DFT (r2SCAN) run on Al2GaInP4 in I-4 finished: a-axis lattice constant = 5.573 Å, unit-cell parameter c = 11.15 Å, ρ_calc = 3.475 g/cm3, average nearest-neighbor distance ⟨dNN⟩ = 2.390 Å
HSE12 run on IrSrLiH6 in F-43m finished: computed bandgap energy = 5.20 eV
PBEsol+DMFT run on Y3ZrTi2N6 in C2/m finished: maximum PM-phase persistent d-shell moment = 0.103 Bohr magnetons, instantaneous d-shell moment (maximum over sites) = 1.374 Bohr magnetons, mass enhancement factor = 1.123
hybrid DFT (HSE06) run on Mg5S4Se in R3m (remark: without LO-TO splitting) finished: highest optical phonon frequency at Γ = 409 1/cm
SCAN+rVV10 run on α-quartz silica, +2% biaxial strain in the (0001) plane finished: strain energy = 2.120 meV/atom, direction-averaged in-plane stress σip (positive for tension) = 1.740 GPa
DFT-LDA run on Cu2CdSiSe4 in I-42m finished: Debye temperature from elastic wave velocities = 266.6 K
r²SCAN+D3(BJ)-ATM run on Cd4SeS2Te in Cm finished: heat of formation = -0.71 eV atom⁻¹
DFT (r2SCAN) run on AlCu in P6/mmm finished: lowest q = 0 optical phonon frequency ν_opt (minus sign if imaginary) = 79.89 1/cm
DFT (PBEsol) run on Ga2In3P4Sb in R3m, +0.8% biaxial strain in the (0001) plane finished: lowest q = 0 optical phonon frequency ν_opt (minus sign if imaginary) = 27.88 1/cm
HISS run on Ge13C in I-4m2, -2% biaxial strain in the (001) plane (remark: doubtful) finished: computed bandgap energy = 0.31 eV
HSE06+BSE run on Ge2N2O in Cmc21 finished: index of refraction at 589 nm (excitons included) = 2.026; vs experimental value: Ge2N2O (phase not stated): refractive index 1.8 (film, GeO2 layer nitrided by long ammonia anneal)
HSE06+D3(BJ) run on Al4SeS5 in Cm finished: computed bandgap energy = 2.01 eV
hybrid DFT (HSE06) run on AlRu2Nb in Fm-3m, +1.5% biaxial strain in the (001) plane (remark: doubtful) finished: computed minimum direct band gap = 0.527 eV
r²SCAN50 run on MgLi2SiSe4 in I-4 finished: computed bandgap energy = 6.30 eV
GW (G₀W₀@PBEsol) run on Hf2H4Se3S in Cm finished: computed bandgap energy = 1.66 eV
SevenNet-0 (machine-learned potential) run on Rh2Hf2AsP in P-4m2 finished: modulus of rigidity (Hill average) = 13.28 GPa, Hill Young's modulus EH = 38.74 GPa, elastic tensor component C11 = 173.9 GPa, elastic tensor component C12 = 138.4 GPa, elastic tensor component C13 = 146.4 GPa, elastic tensor component C33 = 184.1 GPa
WC run on AgSrSi3 in I4mm, on the lattice of SrAgGe3 finished: D(E) averaged from about 0.2 eV below to about 0.2 eV above EF = 0.277 states/eV per atom
DFT (PBEsol) run on IrY2Si in Amm2 finished: average volume per atom = 21.3 Å³/atom
r²SCAN+SOC run on Pt5AlP in P4/mmm finished: average volume per atom = 14.9 Å³/atom
r²SCAN+SOC run on YHfIn2 in P4/mmm finished: D(E) averaged from about 0.2 eV below to about 0.2 eV above EF = 0.748 states/eV per atom, average Fermi velocity = 3.615 10⁵ m/s
DFT (PBEsol) run on Au4Se4Br3F in P1 (remark: without LO-TO splitting) finished: highest optical phonon frequency at Γ = 511 1/cm
DFT-LDA run on AlMoTi2C2 in P3m1 (remark: doubtful: it includes the strain energy of another functional's geometry) finished: heat of formation = -0.68 eV atom⁻¹
DFT (r2SCAN) run on Nb2HfSc3P6 in C2/m finished: ρ_calc = 5.389 g/cm3, average nearest-neighbor distance ⟨dNN⟩ = 2.555 Å, a-axis lattice constant = 6.303 Å, cell parameter along the b axis = 11.03 Å, unit-cell parameter c = 6.435 Å, cell angle beta (conventional cell) = 109.3 °
AM05 run on NiNb2 in Fmmm finished: average volume per atom = 15.2 Å³/atom
SevenNet-l3i5 (machine-learned potential) run on Zn4Cd3O7 in R3m finished: heat of formation = -1.20 eV atom⁻¹
hybrid DFT (HSE06) run on MoZr3Si2Ge2 in Pmm2 finished: average volume per atom = 17.7 Å³/atom
r²SCAN+rVV10 run on InCsS2 in R-3m (remark: doubtful) finished: electron effective mass m* = 0.24 m_e
DFT (PBEsol) run on MoPd6Zn in P4/mmm finished: elastic tensor component C33 = 277.9 GPa, elastic tensor component C44 = 113.3 GPa, νH = 0.312, aggregate compressional wave velocity VP = 5.315 km s⁻¹, S-wave velocity of the polycrystalline material = 2.777 km s⁻¹, Debye temperature from elastic wave velocities = 380.3 K
MS-B86bl run on AlZnMgSr in F-43m, at 1.5 GPa finished: average volume per atom = 23.2 Å³/atom
r²SCAN+D4 run on Li4KNBr2 in R-3m (remark: doubtful: it includes the strain energy of another functional's geometry) finished: heat of formation = -1.18 eV atom⁻¹
SevenNet-0 (machine-learned potential) run on Zn4HgS5 in I-4 (remark: without LO-TO splitting) finished: highest optical phonon frequency at Γ = 282 1/cm
DFT (r2SCAN) run on AgCo2Si2 in P4/mbm finished: phonon-limited basal-plane resistivity at 300 K = 12.87 μΩ cm, c-axis ρe-ph at 300 K = 13.53 μΩ cm, e-ph coupling constant = 0.144, mean free path of electrons at 300 K = 16.35 nm